monoclinic Cu₂CdSiS₂Se₂ (space group No. 5), substitutional Bi impurity at the Cd site, 1 of 4 replaced
functional: r²SCAN
a: 11.69 Å
b: 5.647 Å
unit cell dimension c: 5.716 Å
mean dopant–neighbour distance over the 4 closest atoms: 2.819 Å
ΔV_atom/V_atom: 1.425 %

cubic CrCu₇ (space group No. 225)
functional: PBEsol
a: 7.213 Å

RuPt3 (space group P4/mmm)
functional: r²SCAN
a: 2.748 Å
unit cell dimension c: 7.850 Å
ρ: 19.23 g/cm3
average nearest-neighbor distance ⟨d_NN⟩: 2.707 Å
minimum interatomic distance: 2.693 Å

tetragonal LaLuCu₂O₂Se₂ (space group No. 99), substitutional Cl impurity at the O site, 1 of 8 replaced
functional: r²SCAN
a: 3.994 Å
unit cell dimension c: 8.747 Å
mean dopant–neighbour distance over the 4 closest atoms: 2.625 Å
ΔV_atom/V_atom: 2.814 %